Computed values

Q: What does BEEF-vdW give for TaMoS$_{3}$Se (space group P$\bar{3}$m1, no. 164)?
A: The DOS within ~0.4 eV of E$_{F}$ is 0.331 states/eV per atom.

Task: estimate the r2SCAN meta-GGA result for a neutral Ag antisite on the Au site (Ag$_\text{Au}$) (next to 6 Ag, 4 Au and 2 Ga) in Au$_{5}$Ag$_{6}$Ga (space group C2/m, no. 12) (36 atoms/cell).
Answer: DOS within ~0.4 eV of E$_{F}$ 0.273 states/eV per atom

Task: estimate the r²SCAN+rVV10 result for a neutral Ni-site vacancy (V$_\text{Ni}$) in Rh$_{2}$NiGe (space group Fm$\bar{3}$m, no. 225) (32 atoms/cell).
Answer: DOS within ~0.4 eV of E$_{F}$ 0.705 states/eV per atom, spin polarization near E$_{F}$ -61.22 %, total magnetic moment per cell 10.35 μ_B and maximum site-projected spin moment 0.920 μ_B

Q: What does r2SCAN meta-GGA give for La$_{5}$PSe$_{4}$ (space group I4/mmm, no. 139)?
A: The DOS within ~0.4 eV of E$_{F}$ is 0.521 states/eV per atom.

Task: estimate the HSE06+D3(BJ) result for Al incorporated on the Os sublattice (Al$_\text{Os}$) in Li$_{2}$OsCl$_{6}$ (space group R$\bar{3}$, no. 148) (site fraction 1/4).
Answer: DOS within ~0.4 eV of E$_{F}$ 0.102 states/eV per atom, spin polarization near E$_{F}$ -99.98 %, total magnetic moment per cell 7 μ_B and maximum site-projected spin moment 1.581 μ_B

Task: estimate the HSE06 hybrid DFT result for Pd incorporated on the Ir sublattice (Pd$_\text{Ir}$) in Y$_{4}$IrIn (space group F$\bar{4}$3m, no. 216) (site fraction 1/4).
Answer: DOS within ~0.4 eV of E$_{F}$ 0.631 states/eV per atom

Q: What does r2SCAN meta-GGA give for Ge incorporated on the Al sublattice (Ge$_\text{Al}$) in Hf$_{2}$RhAl$_{3}$ (space group R$\bar{3}$m, no. 166) (16.7% Ge substitution)?
A: The DOS within ~0.4 eV of E$_{F}$ is 0.660 states/eV per atom.

Q: What does DFT-LDA give for Ca incorporated on the Mg sublattice (Ca$_\text{Mg}$) in MgRh$_{2}$Pt (space group P4/mmm, no. 123) (site fraction 1/8)?
A: The DOS within ~0.4 eV of E$_{F}$ is 0.912 states/eV per atom.

Q: What does DFT (PBEsol) give for Li incorporated on the Ga sublattice (Li$_\text{Ga}$) (site 1 of 2) in BaSrGa$_{2}$Al$_{2}$ (space group P4mm, no. 99) (site fraction 1/8)?
A: The DOS within ~0.4 eV of E$_{F}$ is 0.441 states/eV per atom.

Task: estimate the N12 result for La$_{4}$NiPt$_{5}$Mn$_{2}$Si$_{8}$ (space group Fmm2, no. 42).
Answer: DOS within ~0.4 eV of E$_{F}$ 0.579 states/eV per atom, spin polarization near E$_{F}$ -1.42 % and maximum site-projected spin moment 2.761 μ_B

Q: What does HSE06 hybrid DFT give for Sc incorporated on the Zr sublattice (Sc$_\text{Zr}$) in Mg$_{2}$ZrPt$_{3}$ (space group P4/mmm, no. 123) (site fraction 1/4)?
A: The DOS within ~0.4 eV of E$_{F}$ is 0.349 states/eV per atom.

Q: What does r²SCAN+D3(BJ) give for a neutral Pt vacancy (site 3 of 3) in HfPt3Se6Te2 (space group P3m1) (36-atom cell)?
A: The DOS within ~0.4 eV of E$_{F}$ is 0.335 states/eV per atom.